Computed values

With PET-OMat-S+D3(BJ) (machine-learned potential), we obtain for BiRb<sub>2</sub>SbSn<sub>2</sub> [Cm] a volume of 39.2 Å3/atom.

Calculations on ordered PbS<sub>0.25</sub>Te<sub>0.75</sub> [C2/m] (+0.75% strain applied along the [010] axis) with DFT-r2SCAN (remark: without LO-TO splitting) yield a top zone-centre optical mode of 154 cm⁻¹.